Computed values

Calculations on tetragonal AsCuLi [P4/nmm] with r²SCAN+rVV10 yield an E_form of -0.31 eV atom⁻¹.
With PBE, we obtain for orthorhombic GaGd₃S₆ [Cmc2₁] a max. atomic moment of 6.89 Bohr magnetons, a μ_0M of 0.00 T and a FM stabilisation energy against the most favourable competing order of -3 meV per magnetic atom.